Simulation summary

Formula  System  Functional  Remark  E_c − ε(+/-) [eV]
Cl_O in a-InGaZnO₄ (cooling rate 270 K/ps)  O site, d(Ga–O) = 1.82, 1.84 Å and d(In–O) = 2.31 Å in the defect-free cell  HISS  a learned potential made the glass; not checked against measurements; one site in one model; one of its charges may have a lower form; may include the glass's own relaxation; includes a lasting rearrangement of the glass  0.12